Calculated properties

rVV10 run on Hf2SSe3 in Pmn21, No. 31, freestanding sheet, 3-layer finished: cleavage energy = 0.4 J/m2
OFR2 run on cubic CaZrF6 in Fm-3m (remark: doubtful: it includes the strain energy of another functional's geometry) finished: energy of formation = -3.8 eV/atom
HSE06 run on SrCaGaSi in Amm2, No. 38, neutral Sr vacancy, supercell of 28 atoms finished: density of states within about 0.4 eV of the Fermi level = 0.322 states/eV per atom
r2SCAN+SOC run on Hf3C2 in R-3m, No. 166, (11-20)-oriented surface, 9.8 Å slab (remark: doubtful: it includes the strain energy of another functional's geometry) finished: surface energy = 3.0 J/m2
MEAM (force field) run on Co3Al4 in R3m, No. 160, (11-20)-oriented surface, 6.8 Å slab finished: surface energy = 1.6 J/m2
BEEF-vdW run on InAl3P2As2 in P1, Sb substituting for P (next to 3 Al and 1 In), 1 in 12 (remark: doubtful: it includes the strain energy of another functional's geometry) finished: substitution energy = 1.0 eV
r2SCAN run on Sr2Pd4CuGe3 in C222, Ag substituting for Pd (site 2 of 3), 1 in 12 finished: density of states within about 0.4 eV of the Fermi level = 0.487 states/eV per atom
r2SCAN run on Ti3SiO8 in P3m1, No. 156 (remark: doubtful) finished: hole mass (harmonic mean over directions) = 1.778 m_e